DFT results

a Ta4AlC3 MAX phase(10-10) slab (terminated by Al (out of Ta4Al) over 4 Ta (out of Ta4Al) and 6 C) was studied in DFT-r2SCAN, where its surface energy equals 2.35 J/m².